DFT results

| Crystal | Case | Functional | Result |
|---|---|---|---|
| product complex of the gas-phase protolysis Rh(MeCp)(chd) + HI → Rh(chd)I + MeCpH | singlet; MeCpH: 1-methylcyclopentadiene, chd: 1,3-cyclohexadiene | ωB97X-D3(BJ) | Rh-C bond length (bond that breaks during the reaction) 2.15 Å; Mayer bond order (MBO) of the Rh–C bond cleaved during the reaction 2.02; H-I bond length (bond that breaks during the reaction) 2.73 Å; Mayer bond order (MBO) of the H–I bond cleaved during the reaction 0.00; Rh–I separation for the bond created by the reaction 2.67 Å; Mayer bond order (MBO) of the Rh–I bond created during the reaction 0.76 |
| protolysis of Rh(EtCp)(CO)2 with CH3CH2OH in the gas phase, yielding Rh(CH3CH2O)(CO)2 + EtCpH | EtCpH: 1-ethylcyclopentadiene | ωB97X-D3(BJ) | length of the first reactant's rhodium–carbon bond undergoing reaction 2.22 Å; Rh–C Mayer bond order in the first reactant (reacting bond) 1.67; Hirshfeld charge of Rh in the first reactant 0.21 e; separation between the H and O atoms of the second reactant's reacting bond 0.96 Å; second-reactant Mayer bond order for the H–O bond that undergoes reaction 0.98 |